First-principles data

Within DFT-r2SCAN, dilute-limit Se incorporation in trigonal MnFeGe (space group P-3m1) (remark: it replaces Ge) is found to have a solution energy referenced to the solute chemical potential at saturation of 2.08 eV and a misfit volume ΔV of 5.0 Å³ per solute atom. Dilute-limit Al incorporation in rock-salt tantalum nitride was studied in DFT-r2SCAN (remark: it replaces Ta), where its solution energy referenced to the solute chemical potential at saturation equals -0.48 eV and its misfit volume ΔV equals -4.9 Å³ per solute atom. Dilute-limit Zr incorporation in α-molybdenum disilicide (space group I4/mmm) was studied in DFT-r2SCAN (remark: it replaces Mo), where its solution energy referenced to the solute chemical potential at saturation equals 1.99 eV and its misfit volume ΔV equals 8.4 Å³ per solute atom. Within DFT-r2SCAN, dilute-limit In incorporation in cubic Co7NiSi16 (space group Fm-3m) (remark: it replaces Si) is found to have a solution energy referenced to the solute chemical potential at saturation of 1.72 eV and a misfit volume ΔV of 10.6 Å³ per solute atom. Dilute Ta incorporated on the Hf sublattice in AlB2-type hafnium diboride (space group P6/mmm) was studied in DFT-r2SCAN, where its solution energy referenced to the solute chemical potential at saturation equals 0.04 eV and its misfit volume ΔV equals -2.7 Å³ per solute atom. Within DFT-r2SCAN, dilute-limit Ta incorporation in full-Heusler Co2FeAl (remark: it replaces Fe) is found to have a solution energy referenced to the solute chemical potential at saturation of 0.41 eV, a misfit volume ΔV of 7.9 Å³ per solute atom and an impurity magnetic moment of -0.2 μ_B. A dilute Y solute in Hf5Al3N (space group P63/mcm) was studied in DFT-r2SCAN (remark: it replaces Hf), where its solution energy referenced to the solute chemical potential at saturation equals 0.66 eV and its misfit volume ΔV equals 8.6 Å³ per solute atom. Within DFT-r2SCAN, dilute-limit Hf incorporation in cubic MgAg2In (space group Fm-3m) (remark: it replaces Mg) is found to have a solution energy referenced to the solute chemical potential at saturation of 0.76 eV and a misfit volume ΔV of 2.2 Å³ per solute atom.